Calculated properties

RPBE on rescaled rev-vdW-DF2 geometries run on subsurface N interstitial at the Al-terminated NiAl(100) surface, 1.5 nitrogen atoms per nm², in the most stable of the sites lying up to 2.15 Å under the surface (remark: the same calculation in rev-vdW-DF2 missed its lab check on pure metals) finished: energy relative to the N adatom = 2.08 eV
RPBE on rescaled rev-vdW-DF2 geometries run on subsurface N interstitial in Si-terminated h-MoSi2(10-11), N coverage 9.8 atoms/nm² (7 per cell), most weakly bound atom at its most stable site 2.15–4.3 Å below the surface, the rest staying adsorbed (remark: the same calculation in rev-vdW-DF2 missed its lab check on pure metals; the layer reconstructs the surface, and other reconstructions may be lower; a whole plane shifted sideways, so it may depend on the slab's size) finished: energy relative to the N adatom = 2.36 eV